Calculated properties

We ran rev-vdW-DF2//r2SCAN+rVV10 on the reaction Hf* + 2 Al(CH3)3(g) → [2 Al in Hf's place, with 2 CH3 adsorbed]* + Hf(CH3)4(g) at a top Hf atom (originally bonded to 5 O) on amorphous HfO₂ with an unpassivated surface (surface unit cell of 1.19 nm²) (remark: not checked against measurements; one patch of a glass that a learned potential made; the new atom lies far from the old one's site) and found that its conversion reaction energy is -0.87 eV. We ran RPBE//r2SCAN+rVV10 on the reaction Zn* + NbCl5(g) → [1 Nb in Zn's place, with 3 Cl adsorbed]* + ZnCl2(g) at a top Zn atom (originally bonded to 3 O) on clean w-ZnO(10-10) (surface unit cell of 1.34 nm²) (remark: not checked against measurements) and found that its conversion reaction energy is -3.35 eV. We ran rev-vdW-DF2//r2SCAN+rVV10 on the reaction Mg* + B(CH3)3(g) → [1 B in Mg's place, with 1 CH3 adsorbed]* + Mg(CH3)2(g) at a top Mg atom (originally bonded to 5 O) on pristine MgO(100) surface (surface unit cell of 1.41 nm²) (remark: not checked against measurements) and found that its conversion reaction energy is 4.03 eV. When the reaction Al* + ZrCl4(g) → [1 Zr in Al's place, with 1 Cl adsorbed]* + AlCl3(g) at a top Al atom (originally bonded to 3 O) on α-Al₂O₃ (0001), clean surface (surface unit cell of 1.37 nm²) is calculated with RPBE//r2SCAN+rVV10 (remark: not checked against measurements), the conversion reaction energy is -0.32 eV. When the reaction Ca* + B(CH3)3(g) → [1 B in Ca's place, with 1 CH3 adsorbed]* + Ca(CH3)2(g) at a top Ca atom (originally bonded to 5 O) on pristine CaO(100) surface (surface unit cell of 1.37 nm²) is calculated with RPBE//r2SCAN+rVV10 (remark: not checked against measurements), the conversion reaction energy is 4.00 eV. We ran rev-vdW-DF2//r2SCAN+rVV10 on the reaction Zr* + TiCl4(g) → [1 Ti in Zr's place]* + ZrCl4(g) at a top Zr atom (originally bonded to 6 O) on bare m-ZrO₂(-111) surface (surface unit cell of 1.33 nm²) (remark: not checked against measurements) and found that its conversion reaction energy is 0.68 eV. We ran rev-vdW-DF2//r2SCAN+rVV10 on the reaction Fe* + NbF5(g) → [1 Nb in Fe's place, with 2 F adsorbed]* + FeF3(g) at a top Fe atom (originally bonded to 5 O) on α-Fe₂O₃ (01-12), clean surface (surface unit cell of 1.35 nm²) (remark: not checked against measurements) and found that its conversion reaction energy is 0.81 eV. When the reaction Ga* + BCl3(g) → [1 B in Ga's place]* + GaCl3(g) at a top Ga atom (originally bonded to 3 O) on pristine β-Ga₂O₃(010) (surface unit cell of 1.37 nm²) is calculated with rev-vdW-DF2//r2SCAN+rVV10 (remark: not checked against measurements; the surface is metastable, as it has a lower form), the conversion reaction energy is -2.35 eV.